Computed values

We ran PBEsol on Ni<sub>3</sub>Si<sub>4</sub> (C2/m) and found that its formation energy is -0.49 eV/atom.
We ran vdW-DF2 on LaNiGe2 (Pnma) (remark: doubtful: it includes the strain energy of another functional's geometry) and found that its formation energy is -0.54 eV/atom.